Crystal; Symmetry; Case; Method; Result
orthorhombic Au3In; Pmmn, no. 59; -0.75% biaxial strain in the (001) plane; MACE-MPA-0 (machine-learned potential); lowest ω_opt(Γ) (< 0 if imaginary) 33.63 cm-1
CuSn; P21/m; -; r²SCAN; lowest ω_opt(Γ) (< 0 if imaginary) 82.21 cm-1
hexagonal TaWIr6; P-6m2, no. 187; -; HSE; lowest ω_opt(Γ) (< 0 if imaginary) 107.9 cm-1
tetragonal MgZrRh; P4/nmm, no. 129; -; GGA-PBEsol; "lowest ω_opt(Γ) (< 0 if imaginary) 91.91 cm-1; phonon resistivity ρph perpendicular to c at room temperature 19.13 μΩ cm; phonon-limited electrical resistivity ρc at room temperature 43.43 μΩ cm; electron-phonon coupling parameter 0.290; 300 K electron mean free path 8.199 nm"